Calculated properties

At the optB88-vdW//r2SCAN+rVV10 level, the reaction Hf(NMe2)4 → HfC8H24N4(H)* (in which the surface's O-H bond parts, with what it took from the surface in brackets; Hf(NMe2)4 = tetrakis(dimethylamido)hafnium) at a full inhibitor layer of isopropanol (bound by iPrOH + OH* → C3H7O* + H2O; 5.0 per nm²) on amorphous HfO$_{2}$ surface with an OH density of 6.7 nm⁻² (1.19 nm² surface unit cell) (remark: not checked against measurements; a product has no bond to the surface, and might desorb; one patch of a glass that a learned potential made) shows a ΔE$_{r}$ for forming the adsorbed products from the non-interacting reactants of 0.27 eV.